Cl2 Cs1 K4 O2 Rb1 (P4/m) was studied in SCAN0 (remark: doubtful: the cell and its end members may not have kept one structure), where its RbK2OCl–CsK2OCl mixing energy (P4/mbm endmembers as reference) equals 3.384 meV atom⁻¹.
Within GGA-PBEsol, a (110) slab of Fe1 Pd8 (I4/mmm) (11.6 Å slab) is found to have a vacuum work function of 5.08 eV.
Within r2SCAN+D3(BJ), Ba1 Bi2 Li4 (R-3m) is found to have a formation energy from the elements of -0.83 eV atom⁻¹.
Within GGA-PBEsol, W2 Zr1 (P63/mmc) is found to have a formation energy from the elements of -0.11 eV atom⁻¹.
Within SevenNet-0 (machine-learned potential), a (110) slab of Fe2NiGa inverse Heusler alloy (6.0 Å slab) is found to have an E_surf of 1.74 J m⁻².
Within MS1, C substituting for O in La2BiO2 (I4/mmm) (1 in 10) (remark: doubtful: it includes the strain energy of another functional's geometry) is found to have a substitutional energy of 8.50 eV.
Substitutional Pt on the Cu site in chalcostibite copper antimony disulphide (1 out of 8) was studied in PET-OMat-S (machine-learned potential), where its substitutional energy equals 0.86 eV.
CoPt2Ni (R-3m) was studied in GGA-PBEsol, where its C12 equals 180.0 GPa, its C13 equals 150.4 GPa, its C33 equals 434.2 GPa, its C44 equals 97.86 GPa, its maximum local spin moment equals 1.919 μB and its polycrystalline Poisson's ratio ν (Hill average) equals 0.301.
Al2 Ba1 Ga3 Zn2 (Cm) was studied in SOGGA11, where its electronic density of states near the Fermi level (within about 0.4 eV) equals 0.278 states/eV per atom.
The (10-10) surface of YPd2Sn (P63/mmc) (3.9 Å film) was studied in HISS (remark: doubtful: it includes the strain energy of another functional's geometry), where its E_surf equals 1.56 J m⁻².
The neutral Ni vacancy in Mo6 Ni1 Pt1 (P4/mmm) (pure-element reservoirs, 32-atom supercell) was studied in HSE06 (remark: doubtful: it includes the strain energy of another functional's geometry), where its formation enthalpy equals 2.95 eV.
Within HSE06, substitutional Co on the Ag site (site 1 of 3) in Ag4 In1 S8 Y3 (C2/m) (1 out of 8) is found to have a computed E_LUMO − E_HOMO of 1.218 eV and a maximum local spin moment of 1.972 μB.